First-principles data

| Crystal | Space group | System | Method | Remark | Result |
|---|---|---|---|---|---|
| TiMo2SiN2 | P4mm | - | LDA | doubtful: it includes the strain energy of another functional's geometry | E_f -0.66 eV per atom |
| NaBe2Zn2P3 | C2/m | R-3m order with 67% unlike pairs | PBE0-1/3 | - | lowest photon energy hν with α ≥ 10 μm⁻¹ 3.538 eV; optical reflectivity at a wavelength of 589 nm 22.85 %; RI at 589 nm 2.831; extinction coefficient κ (λ = 589 nm) 0.000; RI at 193 nm 3.778; extinction coefficient κ (λ = 193 nm) 2.999 |